Computed values

hexagonal LaH3O3, point defect Li_{i}×, 28-atom cell, from the pure elements / r²SCAN / formation enthalpy 0.68 eV
RbFeS2 (space group Immm), point defect Ni_{Fe}, 1 in 8 / r²SCAN / energy of substitution 1.16 eV
Sc3AsS2 (space group C2/m) / PET-OMAD-S (machine-learned potential) / Hill shear modulus 57.17 GPa / polycrystalline Young's modulus (Hill) 143.9 GPa / ν (Hill average) 0.259 / v_L (polycrystal) 6.454 km/s / S-wave velocity of the polycrystalline material 3.683 km/s / Debye temperature derived from elastic moduli 465.1 K
TiV5W2 (space group I4/mmm) / HISS / average DOS within approximately ±0.4 eV of the Fermi level 0.913 states/eV per atom
BaCu2Si (space group R-3m), point defect Si_{Cu}×, 32-atom cell, from the pure elements / GGA-PBEsol / formation enthalpy 0.00 eV
ordered PbS0.25Se0.75 (space group Pmm2), point defect In_{Pb} (site 3 of 3), 12.5% In / r²SCAN+rVV10 / lattice constant a 4.277 Å / lattice constant b 8.573 Å / cell length c 6.045 Å / average nearest-neighbor distance at the 6-coordinate dopant site 2.955 Å / ΔV/V (per-atom volumes) -2.142 %
Cd2HgTe3 (space group Cc) / HSE / mean bond length at the Hg site for 4-fold coordination 2.843 Å
CrNi5Zn4(110) (space group P4/mmm), 5.5 Å film / GGA-PBEsol (remark: doubtful: the cells may be in different spin or electronic states, so their differences needn't come from the stated change) / E_surf 2.05 J m⁻²